DFT results

Calculations on VO (R-3m) with HSE06 yield a density of states N(E) averaged over approximately E_F ± 0.2 eV of 0.506 states/eV per atom and a Fermi-surface average of v_F of 6.210 10⁵ m/s.
With optB88-vdW, we obtain for monoclinic VRh (P2/m, no. 10) a density of states N(E) averaged over approximately E_F ± 0.2 eV of 0.762 states/eV per atom.
Calculations on CaFe3ZnAl (P2/m) with r2SCAN+rVV10 yield a density of states N(E) averaged over approximately E_F ± 0.2 eV of 0.648 states/eV per atom, a spin polarization near E_F of -28.73 % and a largest local magnetic moment (spin contribution) of 2.784 Bohr magnetons.
With PBEsol, we obtain for orthorhombic TaZr2 (Cmmm, no. 65) a density of states N(E) averaged over approximately E_F ± 0.2 eV of 1.723 states/eV per atom, an intraband plasma frequency ω_p (isotropic average) of 5.954 eV and a product of resistivity and electron mean free path, averaged over directions of 5.695 10⁻¹⁶ Ω m².
Calculations on tetragonal HfTaNb2N4 (P4mm, no. 99) with M06-SX yield a density of states N(E) averaged over approximately E_F ± 0.2 eV of 0.287 states/eV per atom.
Calculations on tetragonal Ga4NPAs2 (P-42m, no. 111) with mBEEF yield a density of states N(E) averaged over approximately E_F ± 0.2 eV of 0.057 states/eV per atom.
With r2SCAN, we obtain for cubic MgScPtCu (F-43m, no. 216) a density of states N(E) averaged over approximately E_F ± 0.2 eV of 0.538 states/eV per atom, a Fermi-surface average of v_F of 6.452 10⁵ m/s, a Hill-averaged shear modulus G_H of 42.48 GPa, a Young's modulus E in the Hill approximation of 113.4 GPa, an elastic stiffness constant C11 of 147.7 GPa and an elastic stiffness constant C12 of 98.12 GPa.
Calculations on rhombohedral MgLaPtAu (R3m, no. 160) with vdW-DF-cx yield a density of states N(E) averaged over approximately E_F ± 0.2 eV of 0.449 states/eV per atom and a Fermi-surface average of v_F of 5.846 10⁵ m/s.
With HISS+SOC, we obtain for tetragonal Sc2HfInC (P4/mmm, no. 123) (+0.5% uniaxial deformation along [110]) a density of states N(E) averaged over approximately E_F ± 0.2 eV of 0.319 states/eV per atom, an energy relative to the unstrained structure of 0.335 meV per atom and a uniaxial stress (+ tensile, − compressive) of 1.162 GPa.
Calculations on trigonal HfZrS3Te (P3m1, no. 156) ((0001) biaxial strain, ε = -0.75%) with LAK yield a density of states N(E) averaged over approximately E_F ± 0.2 eV of 0.190 states/eV per atom.
Calculations on Mg3Rh2Au (Cmmm) (on the lattice of Mg3Rh2Ni) with r2SCAN+rVV10 yield a density of states N(E) averaged over approximately E_F ± 0.2 eV of 0.207 states/eV per atom.
Calculations on SrCaPtAu (F-43m) with BLYP yield a density of states N(E) averaged over approximately E_F ± 0.2 eV of 0.505 states/eV per atom and a Fermi-surface average of v_F of 6.543 10⁵ m/s.
With PBEsol, we obtain for Sc2InSe (R-3m) a density of states N(E) averaged over approximately E_F ± 0.2 eV of 0.555 states/eV per atom, a Fermi-surface average of v_F of 3.763 10⁵ m/s, a Hill-averaged shear modulus G_H of 38.80 GPa, a Young's modulus E in the Hill approximation of 99.44 GPa, an elastic stiffness constant C11 of 125.3 GPa and an elastic stiffness constant C12 of 35.65 GPa.
Calculations on hexagonal VNbCSn (P-6m2, no. 187) with r2SCAN+SOC yield a density of states N(E) averaged over approximately E_F ± 0.2 eV of 0.564 states/eV per atom.
Calculations on tetragonal LaCuAgGe2 (I-4m2, no. 119) with PBEsol yield a density of states N(E) averaged over approximately E_F ± 0.2 eV of 0.267 states/eV per atom, a Hill-averaged shear modulus G_H of 53.96 GPa, a Young's modulus E in the Hill approximation of 137.1 GPa, an elastic stiffness constant C11 of 167.7 GPa, an elastic stiffness constant C12 of 53.60 GPa and an elastic stiffness constant C13 of 73.65 GPa.
Calculations on tetragonal Ca4Pt2FeNiN2 (I4/mmm, no. 139) ((001) biaxial strain, ε = +1.6%) with PBEsol yield a density of states N(E) averaged over approximately E_F ± 0.2 eV of 0.379 states/eV per atom, a spin polarization near E_F of -14.50 %, a largest local magnetic moment (spin contribution) of 1.259 Bohr magnetons, an energy relative to the unstrained structure of 4.580 meV per atom and a direction-averaged in-plane stress σ_ip (positive for tension) of 2.615 GPa.
Calculations on cubic AuAl (P2_13, no. 198) (in the unit cell of PtAl) with r2SCAN-L yield a density of states N(E) averaged over approximately E_F ± 0.2 eV of 0.180 states/eV per atom.
With BEEF-vdW, we obtain for tetragonal ZrIr2Zn (P4/mmm, no. 123) a density of states N(E) averaged over approximately E_F ± 0.2 eV of 0.240 states/eV per atom and a Fermi-surface average of v_F of 5.470 10⁵ m/s.
With PBEsol, we obtain for rhombohedral TaNb4 (R-3m, no. 166) a density of states N(E) averaged over approximately E_F ± 0.2 eV of 1.416 states/eV per atom, a Hill-averaged shear modulus G_H of 42.01 GPa, a Young's modulus E in the Hill approximation of 117.3 GPa, an elastic stiffness constant C11 of 238.8 GPa, an elastic stiffness constant C12 of 155.2 GPa and an elastic stiffness constant C13 of 165.6 GPa.
Calculations on VWCo2Sb2 (P-4m2) with r2SCAN yield a density of states N(E) averaged over approximately E_F ± 0.2 eV of 0.649 states/eV per atom, a spin polarization near E_F of 92.83 % and a largest local magnetic moment (spin contribution) of 2.357 Bohr magnetons.
With AM05, we obtain for rhombohedral CdSnN2 (R-3m, no. 166) a density of states N(E) averaged over approximately E_F ± 0.2 eV of 0.073 states/eV per atom.
With WC, we obtain for tetragonal Ni3CuAl4 (P4/mmm, no. 123) a density of states N(E) averaged over approximately E_F ± 0.2 eV of 0.314 states/eV per atom.
Calculations on trigonal Fe2Co3Ge (P-3m1, no. 164) (-1% uniaxial deformation along [0001]) with r2SCAN yield a density of states N(E) averaged over approximately E_F ± 0.2 eV of 0.228 states/eV per atom, a spin polarization near E_F of 29.05 %, a largest local magnetic moment (spin contribution) of 3.146 Bohr magnetons, an energy relative to the unstrained structure of 1.278 meV per atom and a uniaxial stress (+ tensile, − compressive) of -3.551 GPa.
Calculations on tetragonal Ti4RhPd (P4/mmm, no. 123) ((001) biaxial strain, ε = -2%) with AM05 yield a density of states N(E) averaged over approximately E_F ± 0.2 eV of 0.683 states/eV per atom, an energy relative to the unstrained structure of 7.191 meV per atom and a direction-averaged in-plane stress σ_ip (positive for tension) of -3.588 GPa.
With HSE06, we obtain for tetragonal TiPtRu2 (P4/mmm, no. 123) a density of states N(E) averaged over approximately E_F ± 0.2 eV of 0.802 states/eV per atom, a Fermi-surface average of v_F of 5.007 10⁵ m/s, a Hill-averaged shear modulus G_H of 151.3 GPa, a Young's modulus E in the Hill approximation of 385.1 GPa, an elastic stiffness constant C11 of 430.3 GPa and an elastic stiffness constant C12 of 193.4 GPa.
With optB88-vdW, we obtain for tetragonal Ba2SrCa (P4mm, no. 99) a density of states N(E) averaged over approximately E_F ± 0.2 eV of 1.143 states/eV per atom, a Fermi-surface average of v_F of 2.129 10⁵ m/s, an elastic stiffness constant C11 of 11.45 GPa, an elastic stiffness constant C12 of 12.78 GPa, an elastic stiffness constant C13 of 7.92 GPa and an elastic stiffness constant C33 of 13.15 GPa.
With LDA, we obtain for tetragonal Mg2ScSn (P4/mmm, no. 123) a density of states N(E) averaged over approximately E_F ± 0.2 eV of 0.369 states/eV per atom, a Fermi-surface average of v_F of 6.385 10⁵ m/s, a Hill-averaged shear modulus G_H of 47.58 GPa, a Young's modulus E in the Hill approximation of 114.8 GPa, an elastic stiffness constant C11 of 117.4 GPa and an elastic stiffness constant C12 of 56.92 GPa.
With PBEsol, we obtain for Hf5Ga2C3 (R-3m) (at 8 GPa) a density of states N(E) averaged over approximately E_F ± 0.2 eV of 0.236 states/eV per atom.
With LDA, we obtain for Hf2VMo2 (R-3m) (+2.4% uniaxial strain along [11-20]) a density of states N(E) averaged over approximately E_F ± 0.2 eV of 1.127 states/eV per atom.
Calculations on tetragonal AgCuAl4 (P4/mmm, no. 123) (in the unit cell of AgCuGa4) with rMGGAC yield a density of states N(E) averaged over approximately E_F ± 0.2 eV of 0.239 states/eV per atom.
Calculations on rhombohedral HfNbC2 (R-3m, no. 166) with PBEsol yield a density of states N(E) averaged over approximately E_F ± 0.2 eV of 0.314 states/eV per atom, a Fermi-surface average of v_F of 6.400 10⁵ m/s, an intraband plasma frequency ω_p (isotropic average) of 5.691 eV, a basal-plane Drude plasma energy ħω_p of 5.573 eV, an intraband plasma frequency ω_p (E ∥ c) of 5.921 eV and a product of resistivity and electron mean free path, averaged over directions of 10.67 10⁻¹⁶ Ω m².
Calculations on MgCoNi2C (P4/mmm) with PBEsol+SOC yield a density of states N(E) averaged over approximately E_F ± 0.2 eV of 0.698 states/eV per atom.